{"compound": "ordered Ga0.5Al0.5Te0.375Se0.625", "space_group": "P3m1", "system": "neutral selenium vacancy defect (site 3 of 5), 48-atom supercell, elemental reference states", "method": "PET-OMat-S+D3(BJ) (machine-learned potential)", "E_form [eV]": 3.7}
{"compound": "RuCu8Al3", "space_group": "P3m1", "system": "neutral aluminum vacancy defect (next to 13 Cu and 1 Ru), 48-atom supercell, elemental reference states", "method": "GGA-PBEsol", "E_form [eV]": 2.1}
{"compound": "Cd5Zn2STe6", "space_group": "P1", "system": "neutral cadmium vacancy defect (site 4 of 5), 28-atom supercell, elemental reference states", "method": "HSE", "remark": "doubtful: it includes the strain energy of another functional's geometry", "E_form [eV]": 3.3}
{"compound": "CaRu2P2", "space_group": "I4/mmm", "system": "neutral Ca vacancy, 25-atom cell, from the pure elements", "method": "HSE", "remark": "doubtful: it includes the strain energy of another functional's geometry", "E_form [eV]": 3.3}
{"compound": "Sc5Sb4Se", "space_group": "Immm", "system": "neutral native antimony interstitial, 30-atom supercell, elemental reference states", "method": "r²SCAN", "E_form [eV]": 3.3}
{"compound": "Pd6AuCu2Sn3", "space_group": "Pmmm", "system": "neutral copper vacancy defect, 24-atom supercell, elemental reference states", "method": "r2SCAN+D3(BJ)-ATM", "E_form [eV]": 0.4}
{"compound": "Ag8Cu", "space_group": "P-3m1", "system": "neutral copper vacancy defect, Ag-rich limit, 36-atom supercell", "method": "HSE", "remark": "doubtful: it includes the strain energy of another functional's geometry", "E_form [eV]": 1.0}
{"compound": "Ba3Cu2Si4", "space_group": "C2/m", "system": "neutral silicon vacancy defect (next to 2 Cu and 1 Si), 27-atom supercell, elemental reference states", "method": "SevenNet-0 (machine-learned potential)", "E_form [eV]": 1.4}
{"compound": "Hf3Zr2N5", "space_group": "Cm", "system": "neutral Zr vacancy (site 1 of 2), 30-atom cell, from the pure elements", "method": "r²SCAN", "E_form [eV]": 3.2}
{"compound": "Ag7Sn", "space_group": "Fm-3m", "system": "neutral carbon in an interstitial position, Ag-rich limit, 32-atom supercell", "method": "r2SCAN+SOC", "remark": "doubtful: it includes the strain energy of another functional's geometry", "E_form [eV]": 3.9}
{"compound": "Rh4Sn3Sb", "space_group": "Pm", "system": "neutral native tin interstitial, 32-atom supercell, elemental reference states", "method": "r²SCAN", "remark": "doubtful: a label or description may not fit the structure that was computed", "E_form [eV]": 3.0}
{"compound": "ordered V7W0.5Mo0.5", "space_group": "Cmmm", "system": "neutral tungsten-on-vanadium antisite (site 2 of 6), 32-atom supercell, elemental reference states", "method": "optB88-vdW", "remark": "doubtful: it includes the strain energy of another functional's geometry", "E_form [eV]": -0.1}
{"compound": "HfWTi2O8", "space_group": "C222", "system": "neutral oxygen vacancy defect (next to 1 Hf and 2 Ti), 36-atom supercell, elemental reference states", "method": "LDA", "remark": "doubtful: it includes the strain energy of another functional's geometry", "E_form [eV]": 6.8}
{"compound": "HfNbN2", "space_group": "P-6m2", "system": "neutral niobium-on-hafnium antisite (site 1 of 2), 48-atom supercell, elemental reference states", "method": "HSE", "remark": "doubtful: it includes the strain energy of another functional's geometry", "E_form [eV]": 0.8}
{"compound": "Ba7Al10", "space_group": "R-3m", "system": "neutral barium vacancy defect (13-fold site), Ba-rich limit, 34-atom supercell", "method": "r²SCAN", "E_form [eV]": 1.9}
{"compound": "ordered CuIn0.75Al0.25O2", "space_group": "C2/m", "system": "neutral native oxygen interstitial, 32-atom supercell, elemental reference states", "method": "GAM", "remark": "doubtful: it includes the strain energy of another functional's geometry", "E_form [eV]": 0.5}
{"compound": "TiPt4Se10", "space_group": "P-3m1", "system": "neutral platinum vacancy defect (site 1 of 2), 45-atom supercell, elemental reference states", "method": "HSE06+D3(BJ)", "remark": "doubtful: it includes the strain energy of another functional's geometry", "E_form [eV]": 4.3}
{"compound": "ordered Ag7Sn0.5Ge0.5", "space_group": "Amm2", "system": "neutral silver vacancy defect (site 3 of 7), 32-atom supercell, elemental reference states", "method": "r²SCAN", "E_form [eV]": 0.7}
{"compound": "K7TaAs4", "space_group": "Pmn21", "system": "neutral As vacancy (8-fold site), 24-atom cell, from the pure elements", "method": "r²SCAN", "E_form [eV]": 3.7}
{"compound": "Ta13Mo3", "space_group": "Amm2", "system": "neutral molybdenum vacancy defect (next to 1 Mo and 7 Ta), Ta-rich limit, 32-atom supercell", "method": "GGA-PBEsol", "E_form [eV]": 3.0}
{"compound": "In2AlPSb2", "space_group": "P3m1", "system": "neutral Sb vacancy (site 2 of 4), 48-atom cell, from the pure elements", "method": "LDA", "remark": "doubtful: it includes the strain energy of another functional's geometry", "E_form [eV]": 2.2}
{"compound": "NaCuZr2F11", "space_group": "P-1", "system": "neutral sodium-on-zirconium antisite, 30-atom supercell, elemental reference states", "method": "r2SCAN+rVV10", "remark": "doubtful", "E_form [eV]": 13.7}
{"compound": "InGa5AlSb7", "space_group": "Cm", "system": "neutral antimony vacancy defect (site 6 of 7), 28-atom supercell, elemental reference states", "method": "r2SCAN+D4", "E_form [eV]": 3.2}
{"compound": "TaWMo2N4", "space_group": "P-3m1", "system": "neutral H interstitial, 32-atom cell, from the pure elements", "method": "r2SCAN+D3(BJ)", "E_form [eV]": 1.5}